Task: estimate the r2SCAN+rVV10 result for tantalum(V) dimethylamide adsorbed on the bare (0001) surface of Ti (molecular adsorption, coverage 0.84 nm⁻²) (remark: partly dissociated, with a bond stretched by over 18%; may include a change of the slab's magnetic state; the slab's magnetism is unchecked; the slab's magnetism is probably much exaggerated; at best metastable, as a reacted form is lower in r2SCAN+rVV10).
Answer: shortest interfacial Ta-Ti bond, adsorbate Ta to substrate Ti 2.90 Å, shortest interfacial C-Ti bond, adsorbate C to substrate Ti 2.46 Å, shortest interfacial N-Ti bond, adsorbate N to substrate Ti 2.10 Å, shortest interfacial H-Ti bond, adsorbate H to substrate Ti 2.00 Å, largest change in Ta-N bond length on adsorption 0.407 Å and largest change in C-H bond length on adsorption 0.109 Å

Task: estimate the r2SCAN+rVV10 result for Mn3/Ta(110) (most stable of the structures adsorbed flat).
Answer: shortest Mn-Mn bond length in the cluster 2.87 Å, min. distance to a surface tantalum atom 2.61 Å, sum of the Bader charges of the cluster atoms -0.15 e, m$_{s}$ of the cluster (Hirshfeld, net) 12.5 μB and adhesion energy from a single-point free-cluster reference at the supported geometry (positive if bound) 8.81 eV

Q: What does r2SCAN on r2SCAN+rVV10 geometries give for intact adsorbed Ru(EtCp)2 on hydroxylated m-ZrO$_{2}$(-111) at a bridging OH coverage of 4.5 nm⁻² (areal coverage of 0.75 per square nanometer)?
A: The vacuum level with the adsorbate relative to that of the adsorbate-free surface is -0.28 eV.

Task: estimate the HSE06 (relaxed in HSE06) result for substitutional Cl on the O site in amorphous In-Zn-O (In:Zn = 2:1) (O site, d(O–In) = 2.11, 2.14, 2.16 Å and d(O–Zn) = 2.39 Å in the defect-free cell) (remark: a learned potential made the glass; not checked against measurements; one site in one model).
Answer: Fermi level, counted upwards from the conduction band minimum, at which the ion takes two electrons and parts into a neutral O vacancy and a distant ion (charge +1) 0.91 eV

Q: What does rev-vdW-DF2//r2SCAN+rVV10 give for the InP(110) surface carrying 10.9 adsorbed iodine atoms per nm², with no adsorbates beforehand (cell area 1.47 nm²) (remark: a rebuilt layer, which a real surface needn't reach; r2SCAN+rVV10 missed its lab check on level shifts)?
A: The surface-modification-induced change in vacuum level relative to the electrostatic potential at the slab center is 1.12 eV.

Q: What does RPBE give for an isolated Pt adatom at the A-type step (square microfacet) of Ru(0001)?
A: The E(step foot) − E(terrace) is -0.976 eV.

Q: What does LC-ωPBE-D3(BJ)/SMD//B3LYP-D4 give for the aqueous cleavage of the B-O bond of BF2-OSi(OH)3 (a cluster model of borosilicate glass) by F⁻ with NH4⁺ (explicit solvation by 3 extra waters, 1 molar etchant in preassociated form, associative channel) (remark: this method missed its lab check; the change with temperature is unreliable)?
A: The per-bond log10 TST rate (rate in s⁻¹) for 1 M preassociated etchant at T = 80 °C is -3.0.

Q: What does transition-state theory with Eckart tunneling on ωB97M-V//ωB97X-D3(BJ) give for the gas-phase ligand metathesis Ti(N(CH$_{3}$)$_{2}$)4 + SiH$_{2}$I$_{2}$ ⟶ Ti(N(CH$_{3}$)$_{2}$)3I + SiH$_{2}$IN(CH$_{3}$)$_{2}$ (remark: not checked against measurements; part of the path wasn't followed, so the barrier may be higher; overstated, as the saddle lies below the reactants)?
A: The log10 per-collision reaction probability (HPL, 100 °C) is -7.1, the log10 per-collision reaction probability (HPL, 200 °C) is -7.2, the log10 per-collision reaction probability (HPL, 300 °C) is -7.3 and the log10 per-collision reaction probability (HPL, 400 °C) is -7.3.

Q: What does harmonic transition-state theory on r2SCAN+rVV10//rev-vdW-DF2 give for HfN(100), Hf/N-terminated: cyclo[CCH$_{2}$CHCHCH]* → cyclo[CCHCHCHCH]* + H* (remark: the same calculation in rev-vdW-DF2 missed its lab check on barriers)?
A: The log10(k$_{f}$/s⁻¹) at 200 °C is 5.5, the log10(k$_{f}$/s⁻¹) at 300 °C is 6.9, the log10(k$_{f}$/s⁻¹) at 400 °C is 7.9 and the base-10 logarithm of the per-site reverse rate constant in s⁻¹ at 300 °C and unit coverages is -4.4.

Q: What does HSE06 on r2SCAN geometries give for an O atom (bonded to 3 In, 1 Ga and 1 Zn; to 3 In and 1 Ga without the defect; 2.65 Å from the defect) at an O vacancy holding two H (charge 0; as two H on metals; the missing O was bonded to 3 In and 1 Zn; nearest metals In at 2.2 Å, Zn at 2.2 Å, In at 2.3 Å, In at 2.5 Å and Ga at 3.2 Å) in amorphous InGaZnO_x (In/Ga/Zn molar ratio 4/1/1) (remark: such values missed their lab check; a learned potential made the glass)?
A: The ¹⁷O quadrupolar coupling constant C_Q is -2.07 MHz.

Q: What does PBEsol ΔSCF on r2SCAN+rVV10 geometries give for a C atom (in C12H33HfN4; bonded to 3 H and N; 2.3 Å above the adsorbate-free surface's top heavy atom; one of 2 alike) of reacted Hf(NEtMe)4 (turned into C12H33HfN4 (with H from the slab, on O)) on (0001)-oriented crystalline SiO$_{2}$ (α-quartz) with 9.7 geminal surface hydroxyls per nm² (areal coverage of 0.70 per square nanometer) (remark: not checked against measurements; other products may be lower)?
A: The C 1s binding-energy shift relative to gas-phase Hf(NEtMe)4 (C bonded to 3 H and N), averaged over 4 atoms of this kind is -0.01 eV.

Task: estimate the r²SCAN result for an O atom (bonded to 3 Ga; 3.98 Å from the defect) at an O vacancy (charge +2; the missing O was bonded to 3 Ga; nearest metals Ga at 2.3 Å, Ga at 2.3 Å, Ga at 2.5 Å, Ga at 3.1 Å and Ga at 3.1 Å) in Ga$_{2}$O$_{3}$ (amorphous) (remark: such values missed their lab check; a learned potential made the glass).
Answer: ¹⁷O quadrupolar coupling constant C_Q 4.26 MHz and EFG asymmetry parameter η 0.68

Task: estimate the r2SCAN on HSE06 geometries result for tin at a substitutional site complexed with nickel in an interstitial position in Si (charge +1, spin 1/2, about Cs symmetry, nucleus: Si with 1 Ni at 2.26 Å and 4 Si at 2.34 to 2.47 Å, 2.26 Å from the atom with the most spin) (remark: sensitive to the k-mesh; the isotropic part lacks core polarization).
Answer: A$_{iso}$(²⁹Si) -12.2 MHz and A$_{dip}$(²⁹Si) (A∥ = A$_{iso}$ + 2A_dip) -7.77 MHz

Task: estimate the r²SCAN result for Sn on Al's site in Ni2Al3 (P-3m1) (the lowest of the inequivalent sites).
Answer: Bader charge on Sn -0.11 e, μ(Sn) 0 μB, relaxation volume 6.5 Å^3, shortest Sn-Ni interatomic distance 2.47 Å and shortest Sn-Al interatomic distance 2.79 Å

Q: What does r2SCAN+rVV10//rev-vdW-DF2 give for the sublimation Ag2(thd)2(PEt3)2(s) → Ag2(thd)2(PEt3)2(g) (crystalline molecular solid, P-1 symmetry, primitive-cell Z = 2) (remark: the same calculation in rev-vdW-DF2 missed its lab check on differences between like compounds)?
A: The heat of sublimation at 298 K is 203.0 kJ mol⁻¹.

Q: What does HSE06 give for an adatom of Cl on free-standing puckered monolayer GeSe (remark: one charge is never the lowest in HSE06 (negative U); such values missed their lab check)?
A: The ε(+1/0) − E$_{v}$ is 0.69 eV, the E$_{c}$ − ε(+1/0) is 1.22 eV, the ε(+1/0) − E$_{vac}$ is -4.43 eV, the ε(0/−1) − E$_{v}$ is 0.59 eV, the E$_{c}$ − ε(0/−1) is 1.32 eV and the ε(0/-1) − E$_{vac}$ is -4.53 eV.